Calculated properties

Task: estimate the rev-vdW-DF2 result for cyclo[C(CC)CCCCHCH](ads) on Ru(10-11).
Answer: net Bader charge on the adsorbate -1.49 e, work function change on adsorption (one adsorbate per 0.93 nm²) -0.36 eV and highest harmonic wavenumber of the adsorbate 3091 cm-1

Task: estimate the r²SCAN + harmonic transition-state theory result for a Si dangling bond (Si_2O≡Si•) near the interface of the HfO$_{2}$/SiO$_{2}$ stack with Si(001) (model 2) (0.5 Å into the Si from interface 1, the upper (001) face of Si against SiO2, total charge 0, reaction: Si• + H2 → Si-H + H) (remark: one path at one site in one model; the released atom ends up bonded, not free; only H's modes are counted; no tunnelling; the same calculation in HSE06 missed its lab check).
Answer: kinetic isotope effect on the forward rate, hydrogen over deuterium (at 125 °C) 4.5, kinetic isotope effect on the forward rate, hydrogen over deuterium (at 400 °C) 2.9, kinetic isotope effect on the reverse rate, hydrogen over deuterium (at 125 °C) 4.7 and kinetic isotope effect on the reverse rate, hydrogen over deuterium (at 400 °C) 2.5

Task: estimate the r²SCAN result for an O atom (bonded to 3 Ga; 1.62 Å from the defect) at interstitial H (charge +1; as a hydroxyl; nearest metals Ga at 2.4 Å, Ga at 2.6 Å, In at 2.6 Å, Ga at 2.8 Å and Ga at 2.9 Å) in amorphous phase of In-Ga-Zn-O with 1:4:1 cation stoichiometry (remark: such values missed their lab check; a learned potential made the glass; includes a lasting rearrangement of the glass).
Answer: quadrupole coupling C_Q of ¹⁷O 4.22 MHz and field-gradient asymmetry η 0.22

Q: What does PBEsol ΔSCF on r²SCAN+rVV10 geometries give for a surface Al atom (bonded to 3 O, and to Br of the adsorbate; 0.4 Å above the adsorbate-free surface's top heavy atom; one of 3 alike) beside reacted SiBr4 (split into Br3Si (on Al and O) and Br (on Al)) on bare (0001) surface of α-Al$_{2}$O$_{3}$ (θ = 0.73 nm⁻²) (remark: its lab check passed, but had no case like this; other products may be lower)?
A: The core-level Al 2p3/2 binding-energy shift (relative to the substrate's own line) is 0.57 eV.

Q: What does r²SCAN+rVV10 give for a shorted BaTiO$_{3}$-based FeCAP (P4mm phase, (001) orientation) with Pt(001) electrodes (17 cation planes thick, ending in BaO, fcc Pt strained to fit the film, abrupt single-domain model, planes counted from the interface that the polarization points away from) (remark: not checked against measurements)?
A: The density of states at the Fermi level in cation plane 1 is 0.013 per eV per cation, the density of states at the Fermi level in cation plane 2 is 0.024 per eV per cation, the density of states at the Fermi level in cation plane 3 is 0.00031 per eV per cation, the density of states at the Fermi level in cation plane 4 is 0.0016 per eV per cation, the density of states at the Fermi level in cation plane 5 is 1.2e-05 per eV per cation and the density of states at the Fermi level in cation plane 6 is 0.00012 per eV per cation.

Q: What does optB88-vdW//r²SCAN+rVV10 give for the reaction O-H* + Hf(NMe2)4 → O-Hf(NMe2)3* + HNMe2 (Hf(NMe2)4 = tetrakis(dimethylamido)hafnium) at a full inhibitor layer of (dimethylamino)trimethylsilane (bound by SiMe3(NMe2) + H* → SiC3H9* + C2H7N; 2.5 per nm²), less one molecule per cell, on a-HfO$_{2}$ (6.7 OH/nm²) (lateral cell area: 1.19 nm²) (remark: not checked against measurements; one patch of a glass that a learned potential made)?
A: The reaction energy (from the separated reactants to the adsorbed products) is -1.58 eV and the reaction energy (from the separated reactants to the separated products) is -1.53 eV.

Q: What does ωB97X-D3(BJ) give for gaseous SiMe3(CH2Ph) (name: (benzyl)trimethylsilane)?
A: The Hirshfeld charge on the Si atom is 0.39 e, the Hirshfeld charge on each methyl ligand is -0.10 e and the Hirshfeld charge on the benzyl ligand is -0.10 e.

Task: estimate the r²SCAN+rVV10 result for one Cl2 molecule in Si$_{30}$C$_{10}$O$_{55}$H$_{30}$ model of organosilicate glass (SiCOH) with a methyl-to-silicon ratio of 1:3 (at the migration bottleneck of one glass model, centred 0.96 Å from the nearest atom before gas insertion, tightest contact 2.58 Å from guest Cl to host H) (remark: not checked against measurements; the glass is a bond-switching model; a lower path may be missing).
Answer: barrier to permeation (highest point of the easiest path through the glass, relative to the free gas) 0.41 eV, barrier to diffusion (highest point of the easiest path through the glass, relative to the lowest site) 0.98 eV and zero-point correction to the barrier to permeation 0.03 eV

Q: What does transition-state theory on optB88-vdW//r²SCAN+rVV10 give for the reaction O-H* + RuCpEt(CO)2 → O-RuEt(CO)2* + CpH (RuCpEt(CO)2 = dicarbonyl(cyclopentadienyl)(ethyl)ruthenium) on model SiOCH: methylated a-SiO$_{2}$, 2.8 Si-CH$_{3}$ nm⁻², 1.4 OH nm⁻² (1.45 nm² slab cell, gas phase at 10 Pa) (remark: r2SCAN+rVV10 missed its lab check on sticking probabilities; one patch of a glass that a learned potential made; the slab may have a lower form)?
A: The Arrhenius activation energy of the reaction from the adsorbed state (250 °C) is 1.12 eV, the log10 of the rate constant of the reaction from the adsorbed state in s⁻¹ (250 °C) is 2.0, the log10 of the reverse rate constant in s⁻¹ (250 °C) is 9.7 and the log10 of the reaction probability per collision (250 °C) is -9.4.

Task: estimate the r²SCAN+rVV10 result for a parallel bilayer of BN midway between Ab Bc and Ab Ca stacking (stacking read from the bottom up, capitals denote anions, perpendicular displacement field D/ε0, positive from bottom to top, ions clamped) (remark: not checked against measurements).
Answer: energy relative to Ab Bc stacking at 2 V/nm 5.21 meV per unit cell

Task: estimate the rev-vdW-DF2//r²SCAN+rVV10 result for (cyclopentadienyl)tris(dimethylamido)hafnium adsorbed on a full inhibitor layer of pivalic acid (bound by tBuCOOH + NH2* → C5H9O2* + NH3; 3.4 per nm²) on amorphous Si$_{3}$N$_{4}$ with 4.3×10¹⁴ cm⁻² NH$_{2}$ and 4.3×10¹⁴ cm⁻² NH (lateral cell area: 1.16 nm²) (remark: not checked against measurements; one patch of a glass that a learned potential made; the slab has a lower form).
Answer: molecular adsorption energy (negative if bound) -0.67 eV

Task: estimate the r²SCAN with semicore states result for the 96 O atoms in amorphous InGaZnO4 (cooled at 270 K/ps) (defect-free, quenched sample 8) (remark: such values missed their lab check; a learned potential made the glass).
Answer: mean size of the quadrupole coupling C_Q of ¹⁷O (over all) 3.78 MHz, mean size of the quadrupole coupling C_Q of ¹⁷O (over the 53 bonded to 3 metals) 4.62 MHz and mean size of the quadrupole coupling C_Q of ¹⁷O (over the 42 bonded to 4 metals) 2.73 MHz

Task: estimate the PBEsol + Boltzmann transport with a constant mean free path result for Heusler InZrAu$_{2}$ (Fm-3m, #225) (after r2SCAN structural relaxation) (remark: the same calculation in r2SCAN missed its lab check).
Answer: apparent carrier density from the size of the mean Hall coefficient at 295 K 1.41 ×10²² cm⁻³ and Hall mobility at 295 K per nm of mean free path 3.07 cm²/(V s)

Task: estimate the transition-state theory on r²SCAN+rVV10 (no better than guessing on published processes) result for the initial uptake of MoCl5 after the inhibitor benzotriazole (100 Pa; a layer with a one-molecule gap in each cell wherever it stays) on bare W(110) versus amorphous Si$_{3}$N$_{4}$ with 4.3 NH$_{2}$ and 4.3 NH per nm² (p$_{precursor}$ = 10 Pa) (remark: this method missed its lab check on sticking probabilities; first steps on ideal surfaces, not a film's selectivity; one patch of a glass that a learned potential made; the slab has a lower form; this approach missed its lab check on selectivity; uptake on Si3N4 is rough; uptake on W(110) may be too high).
Answer: log10 of the uptake rate on W(110) over that on Si3N4 (250 °C) 0.5, log10 of the uptake rate on W(110) over that on Si3N4 (400 °C) 1.1 and log10 of the uptake rate on W(110) over that on Si3N4 (550 °C) 1.8

Q: What does r²SCAN on r²SCAN+rVV10 geometries give for a C atom (in C2H6Ga; bonded to 3 H and Ga, and to Mo of the surface) of the adsorbed product of the step GaMe3 → GaMe2* + Me* on clean Mo(110) surface (θ = 0.89 nm⁻²) (remark: the product may have lower forms)?
A: The Bader charge of C (ground state) is -0.48 e, the Bader charge of C (with the core hole, counting its charge) is -1.25 e and the adsorbate's gain of Bader electrons with the core hole (which overstates the charge transfer) is 0.64.

Q: What does rev-vdW-DF2 give for atomic F adsorbed on bare θ-TaN(0001), ending in Ta (θ = 1.12 nm⁻²) (remark: the same calculation in r2SCAN+rVV10 missed its lab check; the surface is metastable, as it has a lower form)?
A: The adsorption energy (negative if bound) is -6.07 eV and the adsorption energy (against half a free F2 molecule) is -4.89 eV.

Q: What does r²SCAN give for an O atom (bonded to 2 In and 1 Ga; 3.67 Å from the defect) at interstitial H (charge +1; as a hydroxyl; nearest metals Ga at 2.5 Å, Ga at 2.7 Å, In at 2.7 Å, In at 2.7 Å and Ga at 2.8 Å) in amorphous In-Ga-O with In:Ga = 1:1 (remark: not checked against measurements; a learned potential made the glass; without the cell's charged background, about 0.2 eV higher per unit of positive charge; with the core hole its sign may differ)?
A: The initial-state O 1s binding-energy shift (relative to its element's mean in the defect-free film) is -0.49 eV and the initial-state O 1s binding-energy shift (relative to the same atom without the defect) is -0.04 eV.

Task: estimate the r²SCAN-D4//ωB97X-D3(BJ) result for the gas-phase dissociative ionization e⁻ + Zr(MeCp)Me(OMe) → Zr(MeCp)(OMe) + CH3⁺ + 2 e⁻ (remark: not checked against measurements).
Answer: thermochemical threshold energy at 0 K 12.93 eV

Q: What does scalar-relativistic r²SCAN give for the isolated neutral Fe–Rb diatomic system (for the lowest-energy unrestricted determinant found)?
A: The net number of unpaired spins (0.6 Å apart) is 1, the net number of unpaired spins (0.7 Å apart) is 1, the net number of unpaired spins (0.8 Å apart) is 1, the net number of unpaired spins (0.9 Å apart) is 1, the net number of unpaired spins (1 Å apart) is 1 and the net number of unpaired spins (1.1 Å apart) is 1.

Task: estimate the r²SCAN+rVV10//rev-vdW-DF2 result for adsorbed Ti(CH$_{3}$C(CH$_{2}$)CH$_{3}$)I3 on the aluminum-terminated (110) surface of Al$_{3}$Ti (remark: the same calculation in rev-vdW-DF2 missed its lab check; may include the slab's own magnetism; some starts fell apart, so it may be short-lived).
Answer: formation energy (against Ti(s), CH4(g), HI(g) and H2(g)) -2.54 eV

Task: estimate the transition-state theory on optB88-vdW//r²SCAN+rVV10 result for MoCl5 adsorbed on model native oxide of Cu: Cu$_{2}$O(100), bridging OH coverage 5.6 per nm² (1.43 nm² slab cell, gas phase at 10 Pa) (remark: not checked against measurements; an electron probably moves on adsorption; includes a rearrangement of the surface).
Answer: log10 of the equilibrium fractional coverage by the intact molecule, ignoring reactions (250 °C) 0.0

Q: What does PBE0-D3(BJ)//ωB97X-D3(BJ) give for the gas-phase dissociation ZnMe2(SMe2) → ZnMe(SMe2) + CH3 (remark: not checked against measurements)?
A: The bond dissociation energy at 0 K is 3.05 eV.

Task: estimate the r²SCAN+rVV10//rev-vdW-DF2 result for solid Ru(C6H8)(C6H6) (C6H8 has SMILES C1=CCCC=C1) (molecular lattice, space group P212121, primitive-cell Z = 4) (remark: the same calculation in rev-vdW-DF2 missed its lab check on differences between like compounds).
Answer: static sublimation energy (no vibrations) 107.2 kJ/mol and sublimation enthalpy at 298 K 101.2 kJ/mol

Task: estimate the HSE result for interstitial C next to interstitial O in 4H-SiC (P63mc) (4H polytype, charge -1, spin 1/2, about Cs symmetry).
Answer: net spin on all the C atoms 0.81 electrons, net spin on all the O atoms 0.00 electrons and net spin on all the Si atoms 0.18 electrons